First-principles data

## a-InGaZnO4 cooled at a rate of 3 × 10¹² K/s, Zn atom (bonded to 3 O and 1 H; to 4 O without the defect; 2.04 Å from the defect) at interstitial H (charge -1; as H on metal; nearest metals Ga at 1.6 Å, Zn at 2.0 Å, Ga at 2.7 Å, Ga at 2.8 Å and Zn at 3.0 Å)
r²SCAN results
remark: such values missed their lab check; a learned potential made the glass; usually not the lowest form at this charge
⁶⁷Zn quadrupole coupling constant (C_Q): 38.0 MHz
quadrupole asymmetry parameter η: 0.73

## C54 TiSi2 [Fddd], Au on Ti's site
PBEsol results
remark: not checked against measurements
defect relaxation volume: 3.1 Å^3
rate of change of formation energy with (001) in-plane biaxial tensile strain: -44 meV/%
strain derivative of the defect formation energy under uniaxial tension along [100]: 6 meV/%

## Si(111), with one H on each top Si atom, etch step (*Si)SiH2F + HF(g) → *SiH + SiH2F2(g) (HF breaking the last Si-Si back bond), 1.15 nm² cell
transition-state theory on ωB97M-V//r2SCAN+rVV10 results
remark: r2SCAN+rVV10 missed its lab check on barriers
log10(rate/s⁻¹) per free site, from the gas at 1 Torr and 25 °C: -17.9
log10(rate/s⁻¹) per free site, from the gas at 1 Torr and 250 °C: -9.2
log10(rate/s⁻¹) per free site, from the gas at 1 Torr and 600 °C: -4.4
log10 k (k in s⁻¹) at 25 °C, starting from the adsorbed state: -13.0
log10 k (k in s⁻¹) at 250 °C, starting from the adsorbed state: -2.5
log10 k (k in s⁻¹) at 600 °C, starting from the adsorbed state: 3.1

## [YF6]³⁻ in aqueous solution, octahedral, singlet
ωB97M-V/SMD//B3LYP-D4 with 12 explicit outer waters results
net IAO charge on the outer-sphere waters: -0.75 e

## gas-phase reaction CF → C + F
PBE0-D3(BJ) results
initial-state C-F bond length for the ligand that is lost: 1.269 angstrom
sum of Wiberg-Mayer bond orders to the leaving ligand: 1.35
relaxed force constant of the bond that breaks: 769 N/m
net charge on the dissociating ligand in the undissociated reactant from Bader analysis: -0.68 e
vertical bond dissociation energy, electronic energy only: 562 kJ mol⁻¹

## hydrogenated amorphous silicon carbide (SiC:H) with 42% H (modelled as Si40C44H60), one H2 molecule, at one cell's lowest site, centred 2.37 Å from the nearest atom of the undisturbed glass, closest contact H to H 2.11 Å, at rest
r2SCAN+rVV10 results
remark: the glass is a bond-switching model
molecular Bader charge: -0.01 e
bond length of the molecule: 0.748 angstrom
Δr_max of the host atoms: 0.06 angstrom
strain energy E_strain of the host glass: 0.00 eV

## vdW stack of 4 MoSe2 monolayers in an AbA/BcB/CbC/AcA arrangement, sites lettered from the bottom, anions in capitals
LDA results
remark: not checked against measurements
mean on-site electrostatic potential of layer 2 with respect to that of layer 1 (layers labeled from the bottom): -52.1 mV
mean on-site electrostatic potential of layer 3 with respect to that of layer 2 (layers labeled from the bottom): 0.0 mV
mean on-site electrostatic potential of layer 4 with respect to that of layer 3 (layers labeled from the bottom): 52.1 mV

## Si substituting for one Al atom in the top layer of Al/Ru-terminated RuAl(110)
rev-vdW-DF2 results
remark: this method missed its lab check on pure metals
ΔE_sub (Si from Si(s), Al to Al(s)): -0.40 eV
energy of the impurity at this site relative to the same kind of site 4.2 Å deep (negative means more stable here): -0.04 eV